Calculated properties

formula  system  method  remark  stable charge across the gap of Si [e]
interstitial O near the interface of SiO2 on Si(001) under 1.5% biaxial compression  z = 6.0 Å into a-SiO₂ (z = 0 at interface 1), nearest bonded atoms 2 Si at q = 0 and 2 Si at q = -2  HISS  one site in one model; shallow levels aren't counted; probably a metastable form; the defect moves or rebonds away from this site; its depth differs with its charge  -2
Si dangling bond with two N and one O back bonds near the Si(001)/Si₄O₅N₂ interface  a-Si₄O₅N₂ side of interface 1, d = 4.1 Å  HSE06  one site in one model; shallow levels aren't counted  0.00